Simulation summary

1. a-Al2O3 with an OH site density of 7.2 sites/nm², reaction O-H* + SiMe2(C2H4CF3)(NMe2) → O-SiMe2(C2H4CF3)* + HNMe2 (SiMe2(C2H4CF3)(NMe2) = (dimethylamino)dimethyl(3,3,3-trifluoropropyl)silane), simulation cell cross-section 1.11 nm²: r2SCAN+rVV10 (remark: this method missed its lab check on barriers; a higher saddle may lie on the way; one patch of a glass that a learned potential made; the saddle covers only part of the step; the slab has a lower form) surface reaction barrier starting from the adsorbed state 0.78 eV, saddle-point energy relative to the isolated reactants -0.67 eV
2. amorphous In-Ga-Zn oxide (In:Ga:Zn = 1:4:1), O atom (neighbours Ga at 1.82 Å (which has 5 O), Ga at 2.05 Å (4 O), In at 2.21 Å (4 O); 2.05 Å from the defect) at an O vacancy holding one H (charge -1; as H on metal; the missing O was bonded to 3 Ga; nearest metals Ga at 1.8 Å, Ga at 2.0 Å, Ga at 2.3 Å, In at 2.8 Å and Ga at 2.9 Å): r²SCAN (remark: such values missed their lab check; a learned potential made the glass; metals trap two of the electrons, and in HSE06 such forms are almost never as stable as charge +1; includes a lasting rearrangement of the glass; the sign means little, as η is near 1) ¹⁷O quadrupole coupling constant (C_Q) -2.75 MHz, electric field gradient asymmetry parameter 0.92
3. NiSi [Pnma], Ga on Ni's site: PBEsol + defect scattering theory (remark: not checked against measurements) direction-averaged residual resistivity per atomic percent in the dilute limit 10.7 μΩ cm per at.%
4. Au2/Rh(111), most stable isomer lying flat on the surface: GGA-PBEsol shortest intracluster Au–Au distance 2.74 Å, nearest-neighbour distance to surface Rh 2.65 Å, qB(cluster) -0.27 e, Hirshfeld-partitioned net spin moment on the supported cluster 0.0 μB, adhesion energy from a single-point free-cluster reference at the supported geometry (positive if bound) 4.64 eV
5. HBr(ads) → Br(ads) + H(ads) on Mo(110) with 6.2 Br atoms per nm² preadsorbed, cell cross-section 1.12 nm^2: harmonic transition-state theory on RPBE//rev-vdW-DF2 (remark: the saddle is mainly another motion than the bond's breaking) log10 of the reverse rate constant in s⁻¹ at 300 °C, per site at unit coverages -4.2
6. bare W(110) surface, reaction HfCp(NMe2)3 → C11H22HfN3* + H* (by C-H scission; HfCp(NMe2)3 = (cyclopentadienyl)tris(dimethylamido)hafnium) at a full inhibitor layer of butylamine (bound by BuNH2 → C4H10N* + ½ H2; 6.1 per nm²), at a gas pressure of 10 Pa, in a 1.48 nm² simulation cell: transition-state theory on rev-vdW-DF2//r2SCAN+rVV10 (remark: not checked against measurements; from a constrained structure, not a true saddle; the inhibitors move aside, over an unknown barrier; with estimated vibrations) activation energy of the reaction from the adsorbed state, from the local Arrhenius slope at 250 °C 8.11 eV, log10 of the surface reaction rate constant relative to the adsorbed state, k in s⁻¹, T = 250 °C -69.9, log10 of the reactive uptake coefficient at 250 °C -85.0
7. InP [F-43m], tensile axis [111], superimposed isotropic tension held at 2 GPa, remaining stresses relaxed, with the hydrostatically expanded crystal as the stress and strain reference: r²SCAN d(In–P) of the most stretched bond at tensile strain ε = 0% 2.584 Å, d(In–P) of the most stretched bond at tensile strain ε = 1% 2.599 Å, d(In–P) of the most stretched bond at tensile strain ε = 2.5% 2.621 Å, d(In–P) of the most stretched bond at tensile strain ε = 5% 2.665 Å, d(In–P) of the most stretched bond at tensile strain ε = 7.5% 2.719 Å, d(In–P) of the most stretched bond at tensile strain ε = 10% 2.780 Å
8. amorphous mixed oxide of indium, gallium and zinc in the atomic proportions 2:1:1, O atom (bonded to 2 In, 1 Ga and 1 Zn at 1.93 to 2.16 Å), pristine structure from quench run 5: LAK on r2SCAN geometries (remark: such values missed their lab check; a learned potential made the glass) ¹⁷O quadrupole coupling constant (C_Q) 1.59 MHz
9. HfO2:(In,Ta) in the polar Pca2₁ phase, on 6.25% and 6.25% of cation sites respectively, mechanically free, single SQS configuration Hf28In2Ta2O64, uniform polarization flip, spacer layers turn polar and polar layers turn into spacers: HSE06 on r2SCAN+rVV10 geometries (remark: not checked against measurements; may be too low, as this method's own top may lie elsewhere) polarization reversal barrier 35.5 meV per formula unit
10. YPtP [P-6m2], geometry optimized at the r²SCAN level: LAK + Boltzmann transport with a constant mean free path (remark: not checked against measurements) three-axis-averaged transverse orbital Δρ/ρ(0) at Bℓ = 100 T nm (ℓ the mean free path) 0.24 %, three-axis-averaged transverse orbital Δρ/ρ(0) at Bℓ = 1000 T nm (ℓ the mean free path) 13 %, longitudinal orbital MR (three-axis average, field × mean free path = 100 T nm) 0.039 %, longitudinal orbital MR (three-axis average, field × mean free path = 1000 T nm) 2.3 %
11. amorphous InGaZnO4 of low density (4.75 g/cm³), Ga atom (neighbours O at 1.84, 1.86 and 1.87 Å; H at 1.57 Å; nearest metal Zn at 3.14 Å; 1.57 Å from the defect) at an O vacancy holding one H (charge -1; as H on metal; the missing O was bonded to 2 In, 1 Ga and 1 Zn; nearest metals Zn at 2.1 Å, Ga at 2.2 Å, In at 2.6 Å, Ga at 3.2 Å and In at 3.2 Å): LAK on r2SCAN geometries (remark: such values missed their lab check; a learned potential made the glass; it may ionize in a larger cell; metals trap two of the electrons, and in HSE06 such forms are almost never as stable as charge +1; includes a lasting rearrangement of the glass) ⁷¹Ga C_Q -15.4 MHz, electric field gradient asymmetry parameter 0.63
12. CH3OH* dissociation to CH3O* + H* on Si-terminated PtSi(011) (cell axes ordered b < a < c): optB88-vdW//rev-vdW-DF2 (remark: not checked against measurements) reaction energy for separately adsorbed reactants and products -1.53 eV